Relaxed structures from a DFT study of a Ga vacancy near the interface of SiO2 on the polar faces of Al0.25Ga0.75N

They can include metastable forms and reference structures, such as a clean host or a free molecule. Learned potentials proposed many of the starting structures, and made any amorphous part.

A periodic cell (Al20Ga58H6N75O73Si33, charge +1), relaxed in r2SCAN:
265
Lattice="11.4786 0 0 -0.4415 11.4701 0 0.8757 -0.6175 24.9292" pbc="T T T"
N 2.329 8.799 0.425
N 8.525 7.139 0.498
N 4.724 10.999 0.509
N 9.445 4.125 0.72
N 3.328 5.674 0.738
N 0.196 6.392 0.724
N 5.45 7.913 0.671
N 6.276 4.869 0.755
N 10.774 9.516 0.838
N 7.828 10.307 0.847
N 1.954 0.335 0.891
Ga 3.836 0.83 0.868
N 7.294 1.879 0.873
N 4.197 2.692 0.94
N 10.493 1.099 1.049
N 1.081 3.291 0.981
Ga 10.322 7.67 1.245
Ga 4.113 9.275 1.2
Ga 6.845 0.063 1.348
Ga 8.066 5.382 1.273
Ga 1.952 6.999 1.284
Ga 7.249 8.492 1.3
Al 1.076 9.979 1.337
Ga 9.083 2.36 1.439
Ga 11.2 4.65 1.366
Al 5.052 6.156 1.379
Ga 5.98 3.149 1.52
Ga 2.832 3.944 1.467
Al 9.53 10.809 1.463
Al 0.733 1.531 1.621
N 1.041 9.757 3.149
N 10.255 7.666 3.218
N 4.104 9.296 3.197
N 6.791 0.094 3.291
N 11.203 4.647 3.314
N 8.047 5.425 3.258
N 5.026 6.227 3.28
N 2.019 6.946 3.269
N 7.161 8.476 3.251
N 9.445 10.769 3.336
N 9.029 2.388 3.379
N 5.949 3.202 3.421
N 2.87 3.911 3.396
N 0.796 1.484 3.593
Al 2.381 8.758 3.848
Ga 10.802 9.463 3.842
Ga 4.485 11.204 3.834
Ga 4.183 2.469 3.919
Al 6.327 4.977 3.931
Al 3.305 5.708 3.919
Ga 0.185 6.484 3.871
Ga 8.506 7.207 3.898
Al 5.414 8.026 3.854
Ga 7.642 10.258 3.92
Ga 10.282 1.059 4.012
Ga 7.236 1.867 3.97
Ga 1.092 3.495 4.023
Ga 9.407 4.206 3.951
N 1.785 0.689 4.204
N 1.754 0.572 5.538
N 6.31 4.991 5.825
N 3.228 5.769 5.818
N 5.394 8.051 5.77
N 2.394 8.769 5.792
N 10.745 9.546 5.804
N 4.549 11.044 5.844
N 10.241 1.133 5.916
N 7.161 1.856 5.904
N 4.09 2.664 5.877
N 0.974 3.511 5.92
N 9.426 4.237 5.894
N 0.173 6.485 5.85
N 8.505 7.267 5.855
N 7.59 10.323 5.877
Al 1.918 6.998 6.416
Al 4.127 9.285 6.43
Ga 1.022 9.991 6.394
Al 6.735 0.107 6.476
Ga 3.72 0.88 6.456
Ga 0.484 1.737 6.509
Ga 8.922 2.436 6.488
Ga 5.879 3.209 6.49
Ga 2.783 3.985 6.476
Al 11.152 4.755 6.48
Ga 8.06 5.488 6.533
Ga 5.002 6.273 6.509
Ga 10.283 7.764 6.463
Ga 7.152 8.521 6.504
Ga 9.389 10.785 6.475
N 1.912 6.994 8.315
N 4.163 9.262 8.348
N 1.053 10.153 8.346
N 6.728 0.132 8.374
N 3.624 0.91 8.391
N 0.621 1.609 8.414
N 8.947 2.415 8.398
N 5.841 3.251 8.443
N 2.792 3.95 8.402
N 11.161 4.703 8.357
N 10.262 7.803 8.409
N 9.409 10.791 8.399
N 8.016 5.471 8.481
N 5.043 6.273 8.502
N 7.113 8.504 8.467
Al 4.093 2.705 8.943
Ga 2.364 8.797 8.899
Ga 10.272 1.126 8.993
Ga 7.178 1.931 9.041
Ga 9.394 4.196 9.042
Ga 3.257 5.721 9.043
Ga 0.104 6.5 8.957
Ga 7.627 10.304 9.016
Ga 4.532 11.066 9.027
Al 1.928 0.403 9.05
Ga 1.013 3.431 9.055
Al 6.3 4.976 9.146
Ga 8.497 7.269 9.117
Ga 10.759 9.571 9.072
Al 5.401 8.034 9.157
N 4.066 2.747 10.776
N 2.338 8.726 10.833
N 10.282 1.143 10.888
N 9.417 4.128 10.946
N 0.138 6.52 10.877
N 7.673 10.315 10.929
N 1.974 0.417 10.991
N 7.234 1.938 10.987
N 0.975 3.333 10.991
N 3.182 5.753 11.025
N 4.509 11.052 11.01
N 6.297 4.954 11.104
N 8.519 7.269 11.055
N 5.32 8.102 11.149
N 10.817 9.609 11.067
Al 1.859 6.99 11.199
Ga 6.772 0.135 11.535
Ga 3.791 1.031 11.535
Ga 11.181 4.7 11.534
Al 0.532 1.563 11.571
Al 9.002 2.393 11.574
Ga 5.798 3.105 11.589
Ga 1.163 10.082 11.591
Ga 9.414 10.855 11.555
Ga 2.732 3.919 11.662
Ga 8.144 5.432 11.679
Ga 7.197 8.563 11.698
Al 3.922 9.361 11.656
Ga 4.956 6.235 11.816
Ga 10.313 7.77 11.752
O 5.034 1.974 13.028
O 2.656 9.761 13.106
O 11.7 0.953 13.18
H 2.796 3.808 13.18
O 6.924 -0.05 13.303
O 9.3 2.143 13.261
O 11.388 5.16 13.269
H 10.521 7.9 13.265
O 8.692 5.271 13.386
O 7.503 8.928 13.465
O 4.971 6.014 13.637
O 9.071 11.046 13.735
Si 10.286 1.089 13.97
Si 7.481 10.422 14.055
Si 10.082 5.245 14.2
Si 5.183 2.274 14.645
O 3.266 7.692 14.581
Si 3 9.275 14.679
O 6.373 3.405 14.751
O 4.393 10.039 14.902
Si 4.126 6.358 14.971
O 3.713 2.729 15.142
O 10.149 4 15.222
O 10.096 6.556 15.185
O 2.984 5.238 15.285
O 10.62 1.458 15.503
O 5.582 1.018 15.565
O 6.907 10.492 15.578
O 1.143 3.243 15.703
O 1.9 9.53 15.832
Si 2.678 3.748 15.851
O 7.746 5.588 15.885
Si 5.353 10.919 15.864
Si 11.056 2.956 16.023
Si 7.109 4.074 16.05
O 5.029 6.608 16.335
Si 8.94 6.663 16.294
O 8.633 8.261 16.528
O 8.115 3.006 16.732
O 10.94 9.622 16.657
O 5.9 4.279 17.116
Si 0.985 9.361 17.179
O 2.97 3.744 17.421
Si 9.488 9.374 17.358
O 4.845 10.572 17.351
O 10.6 3.061 17.585
O 8.649 10.741 17.625
Si 5.575 5.772 17.656
O 9.456 6.166 17.749
O 1.099 7.897 17.916
Si 9.041 2.961 18.075
O 1.454 10.498 18.259
O 6.906 6.28 18.485
O 4.38 5.626 18.727
Si 3.14 4.579 18.773
O 8.85 1.582 18.873
Si 8.411 5.772 18.926
O 9.884 8.89 18.859
Si 4.937 10.982 18.914
Si 8.487 0.021 18.953
O 1.831 5.501 19.012
O 8.546 4.157 19.067
O 6.916 -0.136 19.15
O 4.524 0.872 19.182
Si 1.387 7.033 19.287
Si 1.702 -0.399 19.778
O 3.438 3.41 19.846
O 4.462 9.689 19.793
O 2.105 1.157 19.969
O 2.6 7.787 20.045
Si 3.587 1.827 20.115
Si 9.962 9.82 20.195
O 11.212 10.834 20.209
O 8.891 6.482 20.294
O 11.569 6.871 20.265
O 8.677 10.779 20.27
Si 3.282 9.08 20.728
O 2.178 10.26 20.836
Si 10.184 7.103 21.054
O 10.038 8.696 21.339
O 4.275 1.826 21.588
O 5.819 -0.286 22.055
O 3.666 8.64 22.258
Si 5.281 1.113 22.6
O 10.128 6.417 22.56
O 6.212 8.556 23.076
O 1.581 7.254 23.24
O 5.378 4.115 23.26
O 11.516 4.221 23.304
O 6.464 1.882 23.396
O 8.821 4.031 23.391
O 2.785 4.639 23.371
O 7.448 6.2 23.408
Ga 6.136 10.293 23.416
O 1.615 0.878 23.519
O 10.24 1.85 23.477
O 4.724 6.548 23.535
O 7.852 10.866 23.514
Si 2.711 8.334 23.552
O 8.789 8.297 23.595
Ga 7.061 3.689 23.736
Ga 1.225 5.519 23.692
Si 9.001 6.707 23.686
O 1.98 9.811 23.657
O 10.422 10.334 23.687
O 4.196 0.527 23.809
Si 10.249 3.413 23.832
Si 6.19 7.185 23.82
Si 4.236 5.023 23.862
Si 2.712 -0.134 24.043
Ga 11.367 0.571 23.965
Si 8.94 9.826 24.009
H 11.577 8.997 24.75
H 8.15 1.25 24.776
H 5.196 2.241 24.864
H 1.96 2.579 24.886

A periodic cell (Al20Ga58H6N75O73Si33, charge +2, net moment 1 μB), relaxed in r2SCAN:
265
Lattice="11.4786 0 0 -0.4415 11.4701 0 0.8757 -0.6175 24.9292" pbc="T T T"
N 2.317 8.794 0.419
N 8.491 7.155 0.482
N 4.63 11.038 0.565
N 9.404 4.138 0.683
N 6.244 4.883 0.741
N 3.3 5.702 0.717
N 0.159 6.433 0.695
N 5.421 7.916 0.672
N 1.038 3.388 0.832
N 10.725 9.539 0.804
N 7.781 10.31 0.836
N 1.891 0.396 0.89
N 10.375 1.116 0.92
N 7.223 1.889 0.865
N 4.132 2.695 0.926
Ga 3.756 0.837 1.243
Ga 8.034 5.392 1.248
Ga 10.284 7.692 1.215
Ga 4.096 9.279 1.198
Al 1.037 10.028 1.157
Ga 6.793 0.067 1.336
Ga 11.154 4.689 1.327
Ga 1.921 7.01 1.254
Ga 7.221 8.498 1.291
Al 0.603 1.644 1.415
Ga 9.014 2.377 1.399
Ga 2.786 3.965 1.417
Al 5.023 6.163 1.37
Al 9.482 10.839 1.423
Ga 5.91 3.16 1.488
N 1.04 9.706 3.068
N 3.957 0.915 3.203
N 8.037 5.443 3.242
N 10.265 7.71 3.204
N 4.116 9.214 3.216
N 6.778 0.081 3.297
N 0.462 1.813 3.275
N 8.964 2.401 3.35
N 11.161 4.705 3.281
N 5.012 6.214 3.276
N 1.975 6.993 3.251
N 7.162 8.477 3.25
N 9.44 10.79 3.303
N 5.913 3.208 3.406
N 2.809 4.001 3.358
Ga 9.389 4.207 3.926
Al 6.326 4.978 3.921
Al 3.276 5.747 3.91
Ga 0.161 6.493 3.874
Ga 8.51 7.214 3.893
Al 5.437 7.977 3.866
Al 2.425 8.719 3.893
Ga 10.747 9.49 3.866
Ga 7.66 10.258 3.916
Ga 4.596 10.972 3.937
Ga 10.282 1.101 3.956
Ga 7.2 1.868 3.969
Ga 4.122 2.696 3.963
Ga 1.04 3.498 3.972
N 6.329 4.979 5.819
N 3.237 5.761 5.814
N 5.418 8.031 5.782
N 2.412 8.741 5.809
N 10.773 9.517 5.807
N 10.306 1.115 5.88
N 7.188 1.841 5.907
N 4.119 2.665 5.891
N 0.997 3.471 5.894
N 9.444 4.219 5.878
N 0.187 6.463 5.852
N 8.526 7.251 5.851
N 7.629 10.31 5.876
N 4.607 11.006 5.891
N 1.934 0.364 6.043
Al 1.93 6.982 6.428
Al 6.777 0.089 6.494
Ga 3.749 0.862 6.486
Ga 0.577 1.671 6.482
Ga 8.97 2.41 6.468
Ga 5.907 3.198 6.497
Ga 2.787 3.972 6.476
Al 11.177 4.718 6.466
Ga 8.081 5.47 6.52
Ga 5.016 6.252 6.51
Ga 10.302 7.746 6.467
Ga 7.178 8.509 6.504
Al 4.148 9.255 6.468
Ga 1.049 9.998 6.454
Ga 9.432 10.78 6.466
N 1.934 6.969 8.329
N 6.769 0.111 8.39
N 3.686 0.896 8.443
N 0.649 1.589 8.428
N 8.98 2.394 8.392
N 2.815 3.929 8.406
N 11.185 4.682 8.354
N 10.284 7.784 8.418
N 4.184 9.237 8.378
N 1.072 10.098 8.426
N 9.446 10.773 8.399
N 5.871 3.233 8.451
N 8.04 5.452 8.478
N 5.065 6.253 8.507
N 7.139 8.487 8.472
Ga 2.388 8.764 8.937
Ga 10.308 1.106 8.993
Ga 7.209 1.913 9.04
Al 4.124 2.688 8.956
Ga 1.038 3.404 9.046
Ga 9.417 4.178 9.027
Ga 3.278 5.697 9.047
Ga 0.129 6.479 8.956
Ga 7.666 10.287 9.02
Ga 4.57 11.045 9.046
Al 1.966 0.376 9.056
Al 6.322 4.957 9.14
Ga 8.521 7.25 9.11
Ga 10.786 9.548 9.099
Al 5.427 8.013 9.165
N 4.088 2.739 10.791
N 10.304 1.125 10.894
N 0.159 6.505 10.884
N 2.367 8.697 10.869
N 7.704 10.296 10.935
N 2.001 0.402 11.005
N 7.259 1.921 10.99
N 0.993 3.315 10.989
N 9.447 4.107 10.951
N 3.205 5.729 11.033
N 4.538 11.031 11.029
N 6.322 4.935 11.105
N 8.542 7.253 11.057
N 10.84 9.595 11.101
Al 1.883 6.968 11.222
N 5.348 8.085 11.158
Ga 6.796 0.117 11.539
Ga 3.814 1.013 11.542
Ga 11.216 4.685 11.528
Al 0.558 1.541 11.579
Al 9.02 2.367 11.587
Ga 5.822 3.085 11.599
Ga 1.196 10.07 11.619
Ga 9.436 10.839 11.585
Ga 2.756 3.901 11.661
Ga 8.145 5.43 11.661
Ga 7.214 8.553 11.705
Al 3.947 9.347 11.677
Ga 4.975 6.226 11.819
Ga 10.337 7.756 11.753
O 5.062 1.956 13.029
O 2.654 9.783 13.111
O 11.722 0.939 13.189
H 2.763 3.78 13.184
O 6.957 -0.064 13.305
O 9.33 2.135 13.272
O 11.412 5.137 13.268
H 10.511 7.867 13.275
O 8.736 5.202 13.362
O 7.537 8.912 13.469
O 4.994 6.016 13.635
O 9.095 11.034 13.745
Si 10.312 1.077 13.984
Si 7.505 10.406 14.065
Si 10.126 5.221 14.217
Si 5.203 2.264 14.645
O 3.267 7.696 14.552
O 6.393 3.397 14.743
Si 2.999 9.28 14.68
O 4.402 10.032 14.889
Si 4.127 6.363 14.956
O 3.733 2.73 15.129
O 10.181 3.996 15.244
O 2.982 5.237 15.239
O 10.092 6.559 15.152
O 10.64 1.45 15.516
O 5.601 1.009 15.563
O 6.914 10.471 15.578
O 1.164 3.229 15.703
Si 2.696 3.753 15.832
O 7.758 5.589 15.828
O 1.899 9.534 15.829
Si 5.361 10.907 15.858
Si 11.085 2.94 16.046
Si 7.119 4.075 16.041
O 5.021 6.613 16.323
Si 8.935 6.674 16.274
O 8.639 8.27 16.501
O 10.927 9.648 16.64
O 8.136 3.023 16.728
O 5.912 4.295 17.101
Si 0.97 9.383 17.171
Si 9.477 9.393 17.344
O 4.845 10.558 17.339
O 2.999 3.783 17.396
O 10.618 3.059 17.599
Si 5.575 5.785 17.645
O 8.623 10.748 17.617
O 9.456 6.165 17.719
O 1.073 7.92 17.905
Si 9.053 2.968 18.079
O 1.435 10.52 18.251
O 6.918 6.296 18.449
O 4.391 5.645 18.725
Si 3.137 4.614 18.755
O 9.873 8.902 18.842
Si 5.354 -0.451 18.889
Si 8.463 0.034 18.945
O 8.86 1.588 18.871
Si 8.417 5.781 18.909
O 1.828 5.537 18.975
O 6.887 -0.076 19.133
O 4.479 0.903 19.107
O 8.555 4.169 19.062
Si 1.376 7.06 19.274
Si 1.668 -0.372 19.767
O 3.397 3.439 19.823
O 4.434 9.746 19.793
O 2.079 1.181 19.952
O 2.59 7.819 20.026
Si 3.563 1.855 20.066
Si 9.938 9.834 20.18
O 11.173 10.867 20.188
O 8.891 6.5 20.271
O 11.567 6.883 20.262
O 8.637 10.772 20.258
Si 3.252 9.12 20.711
O 2.13 10.281 20.837
Si 10.177 7.121 21.042
O 10.028 8.712 21.323
O 4.292 1.86 21.512
O 5.84 -0.245 22.059
O 3.649 8.694 22.242
Si 5.237 1.146 22.573
O 10.105 6.444 22.551
O 6.148 8.613 23.134
O 5.354 4.156 23.228
O 1.578 7.279 23.209
O 11.493 4.247 23.28
O 6.426 1.94 23.353
O 10.19 1.894 23.383
O 8.795 4.097 23.374
O 2.755 4.662 23.352
O 7.398 6.223 23.388
O 1.559 0.852 23.511
O 4.684 6.579 23.513
Si 2.72 8.34 23.533
Ga 6.03 10.347 23.504
O 8.209 -0.576 23.56
O 8.724 8.305 23.573
O 10.342 10.328 23.61
O 4.155 0.575 23.729
Ga 7.038 3.737 23.715
Ga 1.194 5.55 23.659
Si 8.959 6.717 23.663
O 1.992 9.813 23.748
Si 10.217 3.441 23.79
Si 4.203 5.051 23.843
Si 6.153 7.214 23.819
Ga 11.279 0.573 23.856
Si 2.722 -0.089 24.035
Si 8.867 9.836 23.988
H 1.95 2.785 24.736
H 11.502 9.01 24.714
H 8.072 1.245 24.768
H 5.106 2.151 24.843

A periodic cell (Al20Ga58H6N75O73Si33, charge -1, net moment 2 μB), relaxed in r2SCAN:
265
Lattice="11.4786 0 0 -0.4415 11.4701 0 0.8757 -0.6175 24.9292" pbc="T T T"
N 2.293 8.831 0.422
N 8.49 7.167 0.491
N 4.618 11.047 0.575
N 9.401 4.143 0.693
N 6.238 4.881 0.749
N 3.289 5.709 0.724
N 0.157 6.438 0.715
N 5.418 7.921 0.682
N 10.738 9.561 0.817
N 7.78 10.32 0.839
N 1.871 0.391 0.863
N 10.386 1.119 0.941
N 7.224 1.892 0.876
N 4.125 2.694 0.944
N 1.03 3.369 0.863
Ga 10.295 7.718 1.245
Ga 4.076 9.287 1.208
Ga 3.716 0.835 1.274
Ga 8.03 5.396 1.259
Ga 1.914 7.035 1.286
Ga 7.216 8.509 1.307
Al 1.04 10.04 1.343
Ga 6.782 0.073 1.353
Ga 9.021 2.375 1.425
Ga 2.774 3.966 1.436
Ga 11.158 4.684 1.355
Al 5.013 6.162 1.377
Al 9.487 10.845 1.447
Al 0.616 1.623 1.542
Ga 5.9 3.155 1.504
N 1.063 9.774 3.14
N 3.934 0.907 3.215
N 8.022 5.439 3.246
N 10.24 7.714 3.215
N 4.104 9.2 3.214
N 6.764 0.072 3.306
N 11.154 4.721 3.296
N 5.007 6.207 3.28
N 1.989 6.962 3.267
N 7.149 8.478 3.256
N 9.433 10.792 3.316
N 0.541 1.746 3.355
N 8.949 2.399 3.364
N 5.898 3.204 3.418
N 2.802 3.995 3.37
Ga 10.822 9.519 3.836
Ga 10.346 1.118 3.937
Ga 9.389 4.204 3.919
Al 6.316 4.971 3.919
Al 3.263 5.734 3.913
Ga 0.158 6.506 3.861
Ga 8.507 7.215 3.885
Al 5.418 7.976 3.859
Al 2.355 8.748 3.86
Ga 7.668 10.264 3.912
Ga 4.563 10.965 3.925
Ga 7.194 1.864 3.964
Ga 4.096 2.676 3.957
Ga 1.013 3.443 3.955
N 6.319 4.975 5.821
N 3.232 5.754 5.823
N 8.51 7.246 5.849
N 5.408 8.024 5.779
N 2.405 8.728 5.811
N 10.756 9.515 5.805
N 10.291 1.117 5.88
N 7.173 1.838 5.908
N 4.11 2.663 5.893
N 0.985 3.478 5.897
N 9.431 4.219 5.876
N 0.177 6.465 5.853
N 7.613 10.307 5.876
N 4.594 10.999 5.888
N 1.928 0.37 6.01
Ga 0.583 1.659 6.433
Ga 8.964 2.403 6.449
Al 11.169 4.716 6.45
Al 1.92 6.983 6.414
Ga 10.293 7.752 6.441
Al 4.129 9.248 6.446
Ga 1.046 10.019 6.384
Ga 9.426 10.782 6.436
Al 6.76 0.085 6.477
Ga 3.717 0.853 6.455
Ga 5.893 3.192 6.486
Ga 2.769 3.964 6.461
Ga 8.073 5.467 6.512
Ga 5.005 6.248 6.5
Ga 7.168 8.506 6.489
N 11.169 4.678 8.342
N 1.922 6.96 8.328
N 6.753 0.109 8.379
N 3.676 0.892 8.436
N 0.63 1.595 8.41
N 8.962 2.394 8.377
N 5.858 3.233 8.448
N 2.804 3.923 8.402
N 10.264 7.773 8.4
N 4.173 9.23 8.366
N 1.056 10.092 8.399
N 9.425 10.772 8.383
N 8.025 5.448 8.473
N 5.055 6.248 8.505
N 7.124 8.482 8.464
Al 4.111 2.682 8.94
Ga 0.106 6.471 8.933
Ga 2.37 8.765 8.896
Al 1.941 0.374 8.995
Ga 10.296 1.11 8.956
Ga 7.198 1.911 9.019
Ga 1.02 3.4 9.027
Ga 9.406 4.171 9.016
Ga 3.269 5.688 9.03
Ga 10.767 9.54 9.043
Ga 7.649 10.283 8.994
Ga 4.556 11.04 9.015
Al 6.314 4.954 9.135
Ga 8.506 7.244 9.099
Al 5.415 8.009 9.15
N 4.079 2.728 10.783
N 2.352 8.694 10.843
N 10.29 1.124 10.869
N 9.426 4.107 10.934
N 0.144 6.494 10.863
N 7.68 10.292 10.918
N 1.972 0.389 10.967
N 7.248 1.916 10.974
N 0.987 3.314 10.98
N 3.197 5.725 11.026
N 8.527 7.245 11.046
N 4.525 11.021 11.013
N 6.31 4.932 11.102
N 5.335 8.08 11.15
N 10.811 9.577 11.055
Al 1.867 6.958 11.168
Ga 6.783 0.117 11.522
Ga 3.779 0.989 11.454
Al 0.54 1.543 11.541
Ga 11.193 4.678 11.514
Ga 1.155 10.053 11.519
Ga 9.423 10.835 11.506
Al 9.013 2.371 11.552
Ga 5.816 3.082 11.585
Ga 2.74 3.893 11.656
Ga 8.156 5.41 11.664
Ga 10.322 7.744 11.733
Ga 7.211 8.542 11.685
Al 3.933 9.336 11.661
Ga 4.97 6.217 11.801
O 5.102 2 13.043
O 2.712 9.727 13.112
O 11.715 0.964 13.166
O 9.306 2.135 13.247
H 2.791 3.78 13.176
H 10.53 7.865 13.247
O 6.943 -0.068 13.293
O 11.394 5.141 13.256
O 8.698 5.267 13.383
O 7.529 8.914 13.456
O 4.995 6.039 13.632
O 9.091 11.039 13.742
Si 10.299 1.083 13.949
Si 7.51 10.411 14.038
Si 10.091 5.241 14.186
Si 5.231 2.282 14.648
O 3.297 7.699 14.659
Si 3.026 9.282 14.688
O 6.403 3.427 14.784
O 4.406 10.059 14.937
Si 4.159 6.356 14.973
O 3.754 2.716 15.155
O 10.168 4.004 15.223
O 10.112 6.553 15.177
O 3.013 5.23 15.255
O 10.638 1.46 15.486
O 5.642 1.03 15.575
O 6.941 10.479 15.565
O 1.171 3.235 15.68
Si 2.706 3.745 15.826
O 1.891 9.553 15.813
O 7.774 5.585 15.908
Si 5.399 10.928 15.869
Si 11.082 2.952 16.004
Si 7.145 4.071 16.081
O 5.071 6.572 16.339
Si 8.967 6.669 16.295
O 8.648 8.265 16.526
O 8.157 2.999 16.747
O 10.926 9.663 16.652
O 5.95 4.262 17.167
Si 0.977 9.397 17.161
O 2.989 3.775 17.396
Si 9.48 9.394 17.36
O 4.925 10.577 17.365
O 10.647 3.058 17.574
O 8.615 10.743 17.642
Si 5.607 5.761 17.675
O 9.489 6.182 17.751
O 1.077 7.936 17.906
Si 9.093 2.963 18.083
O 1.453 10.54 18.229
O 6.936 6.281 18.499
O 4.398 5.636 18.73
Si 3.14 4.608 18.752
Si 5.39 -0.452 18.921
O 8.913 1.587 18.888
Si 8.45 5.782 18.931
O 9.883 8.907 18.855
Si 8.488 0.04 18.979
O 1.835 5.542 18.959
O 4.494 0.893 19.113
O 8.602 4.167 19.066
O 6.914 -0.047 19.194
Si 1.39 7.067 19.272
Si 1.701 -0.372 19.758
O 3.402 3.435 19.818
O 4.469 9.725 19.793
O 2.107 1.181 19.957
O 2.619 7.816 19.999
Si 3.592 1.854 20.085
Si 9.972 9.835 20.195
O 11.203 10.87 20.166
O 8.919 6.5 20.292
O 11.587 6.879 20.265
O 8.672 10.775 20.282
Si 3.285 9.102 20.724
O 2.163 10.267 20.801
Si 10.206 7.118 21.07
O 10.078 8.713 21.329
O 4.349 1.882 21.503
O 5.775 -0.28 22.085
O 3.648 8.639 22.238
Si 5.25 1.14 22.603
O 10.111 6.449 22.569
O 6.162 8.617 23.141
O 5.343 4.147 23.249
O 1.551 7.305 23.225
O 11.478 4.277 23.289
O 2.755 4.699 23.337
O 6.461 1.912 23.359
O 10.215 1.907 23.384
O 8.781 4.08 23.38
O 7.412 6.245 23.392
O 1.556 0.874 23.471
O 4.7 6.579 23.523
Ga 6.015 10.351 23.528
O 8.197 -0.575 23.555
O 8.751 8.327 23.562
Si 2.688 8.379 23.553
O 2.005 9.867 23.625
O 10.331 10.363 23.591
O 4.128 0.647 23.741
Ga 7.022 3.696 23.738
Ga 1.195 5.569 23.699
Si 8.964 6.742 23.687
Si 10.214 3.449 23.807
Si 6.157 7.221 23.835
Ga 11.302 0.592 23.905
Si 4.205 5.058 23.856
Si 2.708 -0.065 24.037
Si 8.87 9.859 23.997
H 11.553 9.04 24.728
H 8.065 1.246 24.779
H 1.934 2.726 24.768
H 5.082 2.142 24.861
